{"compound": "beta-Ga2O3", "space_group": "C2/m", "system": "Al on Ga's site next to Ca on Ga's site, charge 0, spin 1/2, on the Ga site with 6 O at a mean 2.00 Å and the Ga site with 6 O at a mean 2.00 Å, about C1 symmetry, nucleus: Ca with 6 O at 2.14 to 2.32 Å, part of the defect, 2.32 Å from the atom with the most spin", "method": "r²SCAN on HSE06 geometries", "quadrupole coupling eQVzz/h of ⁴³Ca [MHz]": -4.13, "net spin on the atom (in its Voronoi cell) [electrons]": -0.004}
{"compound": "cubic O3Y2", "system": "Ca on the Y site complexed with Ca on the Y site, charge -1, spin 1/2, on the Y site with 6 O at a mean 2.28 Å and the Y site with 6 O at a mean 2.28 Å, about C1 symmetry, nucleus: Ca with 6 O at 2.24 to 2.63 Å, part of the defect, 2.63 Å from the atom with the most spin", "method": "DD-PBE0 on HSE06 geometries", "remark": "this charge is never the stable one", "quadrupole coupling eQVzz/h of ⁴³Ca [MHz]": -2.34, "net spin on the atom (in its Voronoi cell) [electrons]": 0.003}